Simulation summary

r2SCAN+rVV10//rev-vdW-DF2 predicts that the bond scission step Ni(CH<sub>2</sub>CHCH<sub>2</sub>)<sub>2</sub>* → Ni(CH<sub>2</sub>CHCH<sub>2</sub>)(CH<sub>2</sub>CHCH)* + H* on the Ni/Si-terminated (111) facet of NiSi at an initial coverage of 5.2 Cl* per nm² (1.16 nm² cell) (remark: the same calculation in rev-vdW-DF2 missed its lab check on clean surfaces' barriers; the layer rearranges into a higher form than its reference, and a lower one may exist; the barrier may be too high, as the path starts above the reactants' lowest state; the search may have missed a lower arrangement of the layer) has a barrier height from the adsorbed reactant to the transition state of 1.26 eV.

rev-vdW-DF2 predicts that the reaction Ti(N(CH3)2)2Cl2* → Ti(N(CH3)2)Cl2* + N(CH3)2* on Al-terminated γ-TiAl(110) precovered with 6.6 H per nm² (1.37 nm² cell) (remark: this method missed its lab check on clean surfaces' barriers; the layer rearranges into a lower form than its reference; counts from the reactant's rearranged layer) has a barrier height from the adsorbed reactant to the transition state of 0.82 eV.

rev-vdW-DF2 predicts that the reaction AlH3(N(CH3)3)* → AlH3* + N(CH3)3* on Al/Co-terminated CoAl(110) precovered with 17.6 Co per nm² (0.91 nm² cell) (remark: this method missed its lab check on clean surfaces' barriers; an adsorbed state may be short-lived; it may split as it lands; the barrier may be far too high, as the path may not begin at the reactant's lowest pose; the path may rise further; only an estimate, as no saddle converged; further bonds break past the saddle) has a barrier height from the adsorbed reactant to the transition state of 3.32 eV.

rev-vdW-DF2 gives the step HI* → H* + I* on the Si-terminated TaSi<sub>2</sub>(10-12) surface with an I precoverage of 6.5 nm⁻² (1.53 nm² cell) (remark: this method missed its lab check on clean surfaces' barriers; the surface itself rearranges; an adsorbed state may be short-lived; the barrier may be too high, as the path starts above the reactants' lowest state; the layer rearranges into a higher form than its reference, and a lower one may exist; the search may have missed a lower arrangement of the layer) a barrier height from the adsorbed reactant to the transition state of 1.05 eV.

r2SCAN+rVV10//rev-vdW-DF2 predicts that CH<sub>4</sub>* → CH<sub>3</sub>* + H* on Ir(211) at a CH<sub>3</sub> precoverage of 8.2 nm⁻² (1.09 nm² cell) (remark: the same calculation in rev-vdW-DF2 missed its lab check on clean surfaces' barriers; the barrier may be too high, as the path starts above the reactants' lowest state) has a barrier height from the adsorbed reactant to the transition state of 1.19 eV, a reverse activation barrier from the separately adsorbed products of 0.64 eV, an E<sub>a</sub>,app (from the gas-phase reactant) of 1.04 eV and a ΔE<sub>TS</sub> relative to the clean surface (gas-phase reference for both) of 1.18 eV.

rev-vdW-DF2 predicts that (CH<sub>3</sub>)<sub>3</sub>CNH<sub>2</sub>* dissociation into CH<sub>3</sub>C(CH<sub>2</sub>)(CH<sub>3</sub>)NH<sub>2</sub>* + H* on the Ru(0001) surface at an acac coverage of 2.5 nm⁻² (1.59 nm² cell, acac: acetylacetonate) (remark: this method missed its lab check on clean surfaces' barriers) has a barrier height from the adsorbed reactant to the transition state of 0.46 eV.

rev-vdW-DF2 gives the reaction HBr* → Br* + H* on Al-terminated D023-ZrAl3(110) (remark: this method missed its lab check) a barrier height from the adsorbed reactant to the transition state of 0.07 eV and an E<sub>a</sub>,app (from the gas-phase reactant) of -0.24 eV.

rev-vdW-DF2 predicts that the reaction Rh(C2H4)2(acac)* → Rh(CH3C(O)CHC(CH2)O)(C2H4)2* + H* on Rh(111) precovered with 1.3 acac per nm² (1.57 nm² cell, acac: acetylacetonate) (remark: this method missed its lab check on clean surfaces' barriers) has a barrier height from the adsorbed reactant to the transition state of 0.55 eV and a ΔE<sub>TS</sub> relative to the clean surface (gas-phase reference for both) of 0.26 eV.

RPBE//rev-vdW-DF2 predicts that the surface reaction AlH<sub>2</sub>Cl_ads → AlH<sub>2</sub>_ads + Cl_ads on RuAl(110), Al/Ru termination has a barrier height from the adsorbed reactant to the transition state of 1.24 eV and an E<sub>a</sub>,app (from the gas-phase reactant) of -2.04 eV.

optB88-vdW//rev-vdW-DF2 predicts that the reaction Al(N(CH3)2)3* → Al(N(CH3)2)2* + N(CH3)2* on Al/Ni-terminated NiAl(110) precovered with 2.4 dmap per nm² (1.64 nm² cell, dmap: 1-dimethylamino-2-propoxide) (remark: the same calculation in rev-vdW-DF2 missed its lab check on clean surfaces' barriers; the surface itself rearranges; the layer rearranges into a higher form than its reference, and a lower one may exist; the layer has a lower arrangement that the search missed) has a barrier height from the adsorbed reactant to the transition state of 0.83 eV.

r2SCAN+rVV10//rev-vdW-DF2 gives the decomposition of surface-bound CH<sub>2</sub>CHCH<sub>2</sub> to surface-bound CH<sub>2</sub>CHCH and hydrogen adatom on Pt(111) (remark: the same calculation in rev-vdW-DF2 missed its lab check) a barrier height from the adsorbed reactant to the transition state of 0.75 eV.

rev-vdW-DF2 predicts that the reaction Sc(CH3NC(CH3)NCH2)Cp2* → ScCp2* + CH3NC(CH3)NCH2* on Sc/Si-terminated ScSi(010) (axes c < a < b) (remark: this method missed its lab check; an adsorbate's ring lies on the surface, and has nearly left its metal; only an estimate, as no saddle converged) has a barrier height from the adsorbed reactant to the transition state of 1.00 eV.

RPBE//rev-vdW-DF2 gives adsorbed Si<sub>3</sub>H<sub>8</sub> splitting into adsorbed SiH<sub>3</sub>SiH<sub>2</sub> and adsorbed SiH<sub>3</sub> on the Si-terminated (10-12) facet of NbSi<sub>2</sub>, precovered with 3.9 N(CH<sub>3</sub>)<sub>2</sub> nm⁻² (1.53 nm² cell) (remark: an adsorbed state may be short-lived; it may split as it lands; the surface itself rearranges; the layer rearranges into a higher form than its reference, and a lower one may exist; only an estimate, as no saddle converged; the reactant is unbound in this method, so this means little) a barrier height from the adsorbed reactant to the transition state of 1.97 eV.

r2SCAN+rVV10//rev-vdW-DF2 predicts that the reaction W((CH3)3CN)2(N(CH3)2)2* → W((CH3)3CN)2(N(CH3)2)* + N(CH3)2* on Si-terminated tetragonal WSi2(112) (remark: the same calculation in rev-vdW-DF2 missed its lab check; the saddle has no imaginary mode on a rigid slab; the surface itself rearranges; the barrier may be too low, as DFT didn't follow the whole path) has a barrier height from the adsorbed reactant to the transition state of 0.41 eV and an E<sub>a</sub>,app (from the gas-phase reactant) of -3.20 eV.

optB88-vdW//rev-vdW-DF2 gives the reaction Ta((CH3)3CN)(HN(CH3)2)(N(CH3)2)2N* → Ta((CH3)3CN)(N(CH3)2)2N* + HN(CH3)2* on N-terminated ε-TaN(10-11) (remark: the same calculation in rev-vdW-DF2 missed its lab check) a barrier height from the adsorbed reactant to the transition state of 0.40 eV.

r2SCAN+rVV10//rev-vdW-DF2 predicts that the surface reaction CH<sub>3</sub>CH* → CH<sub>3</sub>* + CH* on η2 CuAl(001) (Al/Cu termination, b < c < a setting) (remark: the same calculation in rev-vdW-DF2 missed its lab check) has a barrier height from the adsorbed reactant to the transition state of 1.91 eV.

RPBE//rev-vdW-DF2 predicts that the reaction Al(N(CH3)2)(Me-amd)* → Al(Me-amd)* + N(CH3)2* on Al/Cu-terminated θ-CuAl2(101) (Me-amd: N,N'-dimethylacetamidinate) has a barrier height from the adsorbed reactant to the transition state of 0.72 eV.

optB88-vdW//rev-vdW-DF2 predicts that the reaction Al(Me-amd)(CH3)* → Al(CH3)* + Me-amd* on Co(0001) (Me-amd: N,N'-dimethylacetamidinate) (remark: the same calculation in rev-vdW-DF2 missed its lab check) has a barrier height from the adsorbed reactant to the transition state of 0.37 eV.

r2SCAN+rVV10//rev-vdW-DF2 predicts that the reaction SiCl<sub>3</sub>CH<sub>3</sub>* → CH<sub>3</sub>* + SiCl<sub>3</sub>* on Si/Ti-terminated C54-TiSi<sub>2</sub>(131) (axes a < b < c) (remark: the same calculation in rev-vdW-DF2 missed its lab check; the path may rise further; only an estimate, as no saddle converged; further bonds break past the saddle) has a barrier height from the adsorbed reactant to the transition state of 0.68 eV and an E<sub>a</sub>,app (from the gas-phase reactant) of -0.33 eV.

rev-vdW-DF2 predicts that the reaction Ni(CH2CHCH2)(Cp)* → Ni(CH2CHCH2)* + (Cp)* on Ni-terminated δ-Ni2Si(100) (axes b < a < c) precovered with 22.9 Ni per nm² (1.05 nm² cell) (remark: this method missed its lab check on clean surfaces' barriers; an adsorbate's ring lies on the surface, and has nearly left its metal; an adsorbed state may be short-lived; the program warned about an electronic state) has a barrier height from the adsorbed reactant to the transition state of 0.26 eV.

rev-vdW-DF2 gives the splitting of surface-bound SiBrI<sub>3</sub> into surface-bound SiBrI<sub>2</sub> and one iodine adatom on the molybdenum/silicon-terminated (110) face of tetragonal MoSi<sub>2</sub> (remark: this method missed its lab check; the barrier may be too low, as DFT didn't follow the whole path) a barrier height from the adsorbed reactant to the transition state of 0.31 eV and an E<sub>a</sub>,app (from the gas-phase reactant) of -2.88 eV.

r2SCAN+rVV10//rev-vdW-DF2 gives HCHO(ad) → CH<sub>2</sub>(ad) + O(ad) on EtCp/Mo(110) (EtCp precoverage 2.3 × 10¹⁴ cm⁻²) (1.75 nm² cell) (remark: the same calculation in rev-vdW-DF2 missed its lab check on clean surfaces' barriers) a barrier height from the adsorbed reactant to the transition state of 0.54 eV and a reverse activation barrier from the separately adsorbed products of 2.23 eV.

r2SCAN+rVV10//rev-vdW-DF2 predicts that SiCl<sub>2</sub>CH<sub>3</sub>* → CH<sub>3</sub>* + SiCl<sub>2</sub>* on the Si-terminated HfSi(210) surface (b < c < a) (remark: the same calculation in rev-vdW-DF2 missed its lab check) has a barrier height from the adsorbed reactant to the transition state of 1.45 eV.

rev-vdW-DF2 predicts that the reaction Al(CH3)3* → Al(CH3)2* + CH3* on Al-terminated Al3Ti(110) precovered with 6.4 I per nm² (1.4 nm² cell) (remark: this method missed its lab check on clean surfaces' barriers; the layer has a lower arrangement that the search missed; the layer rearranges into a higher form than its reference, and a lower one may exist) has a barrier height from the adsorbed reactant to the transition state of 0.96 eV and an E<sub>a</sub>,app (from the gas-phase reactant) of 0.45 eV.

rev-vdW-DF2 gives the reaction HfCpNCl* → HfNCl* + (Cp)* on Hf/N-terminated HfN(100) (remark: this method missed its lab check; the saddle has no imaginary mode on a rigid slab; close to its periodic image, so may depend on the cell's size; the barrier may be too low, as DFT didn't follow the whole path; DFT didn't follow the whole path) a barrier height from the adsorbed reactant to the transition state of 1.47 eV.

RPBE//rev-vdW-DF2 gives SiH<sub>3</sub>Cl* scission to SiH<sub>3</sub>* + Cl* on Si-terminated NiSi<sub>2</sub> (111) precovered by 9.5 Cl nm⁻² (1.15 nm² cell) (remark: the surface itself rearranges; the layer rearranges into a higher form than its reference, and a lower one may exist; the reactant is unbound in this method, so this means little) a barrier height from the adsorbed reactant to the transition state of 4.20 eV.

r2SCAN+rVV10//rev-vdW-DF2 predicts that the reaction AlCpCl2* → AlCpCl* + Cl* on Al-terminated Ni2Al3(10-11) (remark: the same calculation in rev-vdW-DF2 missed its lab check) has a barrier height from the adsorbed reactant to the transition state of 0.41 eV and an E<sub>a</sub>,app (from the gas-phase reactant) of -2.04 eV.

rev-vdW-DF2 predicts that the surface reaction CH<sub>2</sub>CCHC_ads → CH<sub>2</sub>CCC_ads + H_ads on CoSi<sub>2</sub>(110), Co/Si termination (remark: this method missed its lab check) has a barrier height from the adsorbed reactant to the transition state of 1.02 eV.

optB88-vdW//rev-vdW-DF2 predicts that the reaction SiHCl3* → SiHCl2* + Cl* on Si-terminated Mo3Si(110) precovered with 3.0 CO per nm² (1.35 nm² cell) (remark: the same calculation in rev-vdW-DF2 missed its lab check on clean surfaces' barriers; DFT didn't follow the whole path) has a barrier height from the adsorbed reactant to the transition state of 0.12 eV and a reverse activation barrier from the separately adsorbed products of 0.92 eV.